First-principles data

Task: estimate the rev-vdW-DF2 result for atomic I adsorbed on Si-terminated PtSi(011) (axes b < a < c) precovered with 3.8 CH3 per nm² (1.58 nm² cell).
Answer: shortest bond from adsorbate I to surface Si 2.52 Å

Task: estimate the rev-vdW-DF2 result for SiHI₂ adsorbed on silicon-terminated IrSi(011) (lattice axes b < a < c) with a precoverage of 7.6 Si per nm² (1.57 nm² of surface per periodic cell).
Answer: shortest bond from adsorbate I to surface Si 2.68 Å, shortest bond from adsorbate Si to surface Si 2.38 Å, longest I-Si bond length within the adsorbate 2.83 Å and Si-H bond length within the adsorbate 1.49 Å